[RPBE//rev-vdW-DF2] reaction Mo(acac)3* → Mo(CH₃C(O)CC(CH₃)O)(acac)2* + H* on Mo(110) precovered with 4.6 CH₃ per nm², 1.75 nm² cell, acac: acetylacetonate (remark: the reactant is unbound in this method, so this means little): ETS − EIS, with the adsorbed reactant as initial state = 0.74 eV
[RPBE//rev-vdW-DF2] reaction IrCp(CO)2* → Ir(cyclo[CCHCHCHCH])(CO)2* + H* on Ir(111) precovered with 1.2 (Cp) per nm², surface cell area 1.61 nm² (remark: an adsorbate's ring lies on the surface, and has nearly left its metal): ETS − EIS, with the adsorbed reactant as initial state = 0.72 eV
[optB88-vdW//rev-vdW-DF2] chd* → cyclo[CH₂CHCHCHCHCH]* + H* over rhodium (111) precovered with 9.9 fluorine atoms per nm², 1.01 nm² cell, chd: 1,3-cyclohexadiene (remark: the same calculation in rev-vdW-DF2 missed its lab check on clean surfaces' barriers): ETS − EIS, with the adsorbed reactant as initial state = 0.12 eV
[RPBE//rev-vdW-DF2] CH₃_ad → CH₂_ad + H_ad on Ru(101̄5) with a pre-existing CH₃ adlayer of density 7.4 nm⁻², surface cell area 1.35 nm²: ETS − EIS, with the adsorbed reactant as initial state = 0.48 eV, reverse barrier referenced to the products adsorbed separately = 0.61 eV, coverage-induced shift of the transition-state energy from its clean-surface value, both relative to the gas phase = 1.12 eV